Simulation summary

[r²SCAN] rhombohedral RhLi3O3 in R-3: energy separation between the two highest valence bands = 0.02 eV
[r2SCAN+rVV10] monoclinic C10H14F3NO3S in P2_1: energy separation between the two highest valence bands = 0.19 eV
[r²SCAN] cubic SnSr6O8 in Fm-3m: energy separation between the two highest valence bands = 0.00 eV
[r²SCAN] rhombohedral Mg3SnC4O12 in R32: energy separation between the two highest valence bands = 0.82 eV
[r2SCAN+rVV10] tetragonal C8F8 in I4_1/a: energy separation between the two highest valence bands = 0.00 eV
[r2SCAN+rVV10] monoclinic C16H14CdN2O6 in C2/c: energy separation between the two highest valence bands = 0.28 eV
[r2SCAN+rVV10] monoclinic Ba3S4Br2 in C2/c: energy separation between the two highest valence bands = 0.08 eV
[r²SCAN] K2Sn(NH2)6 in R-3: energy separation between the two highest valence bands = 0.00 eV
[r²SCAN] Mg2InAlF8 in C2/m: energy separation between the two highest valence bands = 2.90 eV
[r²SCAN] hexagonal Na2Ta2P6O21 in P6_3/m: energy separation between the two highest valence bands = 0.00 eV
[r2SCAN+rVV10] C2H6Br2S in P21/c: energy separation between the two highest valence bands = 0.00 eV
[r2SCAN+rVV10] Ba2CaO2I2 in I4/mmm: energy separation between the two highest valence bands = 0.00 eV